First-principles data

Within PBEsol on HSE06 geometries, Hf on Al's site next to Si on Al's site in theta-Al2O3 in C2/m (charge -1, spin 1/2, on the Al site with 4 O at a mean 1.77 Å and the Al site with 6 O at a mean 1.93 Å, about Cs symmetry, nucleus: O with 2 Al at 1.76 to 1.78 Å and 1 Hf at 2.04 Å, 2.04 Å from the atom with the most spin, mean of 2 alike) is found to have an a_iso(¹⁷O) of -25.6 MHz, an anisotropic ¹⁷O hyperfine coupling constant b (A∥ = a + 2b) of -7.22 MHz, a quadrupolar coupling constant χ of oxygen-17 of -1.62 MHz and an atomic spin population (Voronoi partitioning) of 0.065 electrons. Within PBEsol on HSE06 geometries, the Si_Hf–V_O complex in HfO₂ in Pca2₁, #29 (charge +1, spin 1/2, on the O site with 4 Hf at a mean 2.18 Å, about C1 symmetry, nucleus: O with 3 Hf at 2.04 to 2.14 Å, 5.08 Å from the atom with the most spin) (remark: the electron may be partly the host's own) is found to have an a_iso(¹⁷O) of -9.32 MHz, an anisotropic ¹⁷O hyperfine coupling constant b (A∥ = a + 2b) of -1.85 MHz, a quadrupolar coupling constant χ of oxygen-17 of 1.79 MHz and an atomic spin population (Voronoi partitioning) of 0.013 electrons. Ni_Zr in baddeleyite (ZrO₂) (charge -1, spin 1/2, about C1 symmetry, nucleus: O with 3 Zr at 2.10 to 2.21 Å and 1 Ni at 2.17 Å, 2.17 Å from the atom with the most spin) was studied in DD-PBE0 on HSE06 geometries, where its a_iso(¹⁷O) equals -45.8 MHz, its anisotropic ¹⁷O hyperfine coupling constant b (A∥ = a + 2b) equals -10.6 MHz, its quadrupolar coupling constant χ of oxygen-17 equals -1.70 MHz and its atomic spin population (Voronoi partitioning) equals 0.061 electrons. The Fe_Ga–S_O complex in beta-Ga₂O₃ in C2/m, #12 (charge +2, spin 5/2, on the O site with 3 Ga at a mean 1.91 Å and the Ga site with 6 O at a mean 2.00 Å, about C1 symmetry, nucleus: O with 2 Ga at 1.85 to 1.87 Å and 1 Fe at 1.94 Å, 1.94 Å from the atom with the most spin) was studied in PBEsol on HSE06 geometries, where its a_iso(¹⁷O) equals -15.2 MHz, its anisotropic ¹⁷O hyperfine coupling constant b (A∥ = a + 2b) equals 1.99 MHz, its quadrupolar coupling constant χ of oxygen-17 equals 5.24 MHz and its atomic spin population (Voronoi partitioning) equals 0.165 electrons.